DFT results

Task: estimate the r²SCAN+U result for MnP2O7 (P21/c, no. 14).
Answer: EFG Vzz (Mn) -0.82 ×10²¹ V/m², asymmetry parameter of the electric field gradient at Mn 0.97, Mn quadrupolar coupling magnitude 6.54 MHz and frequency of the uppermost Mn NQR line 1.74 MHz

Q: What does r²SCAN+U give for GaV2O5 (C2/c)?
A: The EFG Vzz (Ga) is 3.02 ×10²¹ V/m², the asymmetry parameter of the electric field gradient at Ga is 0.82, the Ga quadrupolar coupling magnitude is 12.5 MHz and the frequency of the uppermost Ga NQR line is 6.90 MHz.

Task: estimate the r2SCAN result for CoFe4Zr5 (P4/mmm, no. 123).
Answer: EFG Vzz (Co) 0.99 ×10²¹ V/m², asymmetry parameter of the electric field gradient at Co 0.88, Co quadrupolar coupling magnitude 10.0 MHz and frequency of the uppermost Co NQR line 1.97 MHz

Q: What does r2SCAN give for Ga2Rh2Ge (P-3m1, no. 164)?
A: The EFG Vzz (Rh) is -3.65 ×10²¹ V/m², the asymmetry parameter of the electric field gradient at Rh is 0.00, the EFG Vzz (Ga) is -6.64 ×10²¹ V/m², the asymmetry parameter of the electric field gradient at Ga is 0.00, the Ga quadrupolar coupling magnitude is 27.4 MHz and the frequency of the uppermost Ga NQR line is 13.7 MHz.

Task: estimate the r2SCAN result for NbZr3C2N2 (R-3m, no. 166).
Answer: EFG Vzz (Nb) -1.98 ×10²¹ V/m², asymmetry parameter of the electric field gradient at Nb 0.00, Nb quadrupolar coupling magnitude 15.3 MHz, frequency of the uppermost Nb NQR line 2.55 MHz, EFG Vzz (C) 0.12 ×10²¹ V/m² and asymmetry parameter of the electric field gradient at C 0.00

Q: What does r²SCAN+rVV10 give for AlTeI (C2/m)?
A: The EFG Vzz (I) is 51.5 ×10²¹ V/m², the asymmetry parameter of the electric field gradient at I is 0.12, the I quadrupolar coupling magnitude is 857 MHz and the frequency of the uppermost I NQR line is 256 MHz.

Q: What does r2SCAN give for RhRu2V (P4/mmm, no. 123)?
A: The EFG Vzz (V) is -0.53 ×10²¹ V/m², the asymmetry parameter of the electric field gradient at V is 0.00, the V quadrupolar coupling magnitude is 0.672 MHz, the frequency of the uppermost V NQR line is 0.144 MHz, the EFG Vzz (Ru) is -1.08 ×10²¹ V/m² and the asymmetry parameter of the electric field gradient at Ru is 0.77.

Task: estimate the r2SCAN result for Zn3Au4Cu2 (C2/m, no. 12).
Answer: EFG Vzz (Cu) 2.20 ×10²¹ V/m², asymmetry parameter of the electric field gradient at Cu 0.60, Cu quadrupolar coupling magnitude 11.7 MHz and frequency of the uppermost Cu NQR line 6.18 MHz

Q: What does r²SCAN+rVV10 give for Zn2PbK2S4 (C2/m, no. 12)?
A: The EFG Vzz (K) is -0.34 ×10²¹ V/m², the asymmetry parameter of the electric field gradient at K is 0.22, the K quadrupolar coupling magnitude is 0.490 MHz, the frequency of the uppermost K NQR line is 0.247 MHz, the EFG Vzz (Pb) is 30.6 ×10²¹ V/m² and the asymmetry parameter of the electric field gradient at Pb is 0.05.

Q: What does r2SCAN give for Hf2PaLi3Se6 (C2/m, no. 12)?
A: The EFG Vzz (Hf) is -4.33 ×10²¹ V/m², the asymmetry parameter of the electric field gradient at Hf is 0.25, the Hf quadrupolar coupling magnitude is 353 MHz and the frequency of the uppermost Hf NQR line is 75.2 MHz.

Q: What does r2SCAN give for ZnNi6La2Ge (C2/m, no. 12)?
A: The EFG Vzz (La) is -2.84 ×10²¹ V/m², the asymmetry parameter of the electric field gradient at La is 0.25, the La quadrupolar coupling magnitude is 14.1 MHz, the frequency of the uppermost La NQR line is 3.01 MHz, the EFG Vzz (Zn) is -9.56 ×10²¹ V/m² and the asymmetry parameter of the electric field gradient at Zn is 0.04.

Q: What does r2SCAN give for Ru5NbTi6 (Immm, no. 71)?
A: The EFG Vzz (Nb) is -1.33 ×10²¹ V/m², the asymmetry parameter of the electric field gradient at Nb is 0.49, the Nb quadrupolar coupling magnitude is 10.3 MHz and the frequency of the uppermost Nb NQR line is 1.68 MHz.

Q: What does r2SCAN give for W2Ru5GaB2 (P4/mbm)?
A: The EFG Vzz (B) is 0.29 ×10²¹ V/m², the asymmetry parameter of the electric field gradient at B is 0.86, the B quadrupolar coupling magnitude is 0.287 MHz and the frequency of the uppermost B NQR line is 0.160 MHz.

Task: estimate the r²SCAN+U result for Bi2FePdO6 (P21/c).
Answer: EFG Vzz (Bi) -7.92 ×10²¹ V/m², asymmetry parameter of the electric field gradient at Bi 0.69, Bi quadrupolar coupling magnitude 80.8 MHz, frequency of the uppermost Bi NQR line 12.9 MHz, EFG Vzz (Fe) -3.99 ×10²¹ V/m² and asymmetry parameter of the electric field gradient at Fe 0.19

Q: What does r²SCAN+rVV10 give for RaICl (Pnma)?
A: The EFG Vzz (Ra) is 5.33 ×10²¹ V/m², the asymmetry parameter of the electric field gradient at Ra is 0.44, the EFG Vzz (I) is -6.40 ×10²¹ V/m², the asymmetry parameter of the electric field gradient at I is 0.06, the I quadrupolar coupling magnitude is 106 MHz and the frequency of the uppermost I NQR line is 31.9 MHz.

Task: estimate the r2SCAN result for SnAuV6 (Amm2, no. 38).
Answer: EFG Vzz (Sn) 1.89 ×10²¹ V/m² and asymmetry parameter of the electric field gradient at Sn 0.61